Simulation summary

## SnCd6S3Se4 (space group R3m)
PET-OMAD-S (machine-learned potential) results
remark: without LO-TO splitting
highest zone-center phonon: 237 cm-1

## erbium silver telluride (ErAgTe2) (space group P-42_1m, tetragonal), at a pressure of 2 GPa
DFT-r2SCAN results
volume: 28 Å³/atom

## Zn3SSe2 (space group P3m1)
DFT-PBEsol results
theoretical smallest direct gap: 1.285 eV

## TaSi5CGe5 (space group P3m1, trigonal)
PET-OMat-S (machine-learned potential) results
volume: 20 Å³/atom

## C16H12N8Se2 (space group P-1)
r2SCAN+D3(BJ) results
volume: 11 Å³/atom

## B7As3Bi4 (space group R3m, rhombohedral)
PET-OMAD-S (machine-learned potential) results
elastic constant C44: 55.31 GPa
Poisson's ratio (Hill average): 0.228
longitudinal speed of sound in a polycrystal: 4.848 km/s
transverse speed of sound in a polycrystal: 2.877 km/s
elastic Debye temperature: 367.0 K

## CN2OSe2 (space group P2_12_12_1, orthorhombic)
MS1 results
median energy of the optical transitions: 5.681 eV

## zirconium sulfide (ZrS) (space group P4/nmm, tetragonal), ε_[100] = -2%, uniaxial
DFT-r2SCAN results
theoretical band gap: 0.0 eV
experiment: unstrained ZrS (NaCl type, Fm-3m): band gap = 0 eV (a metal, no gap)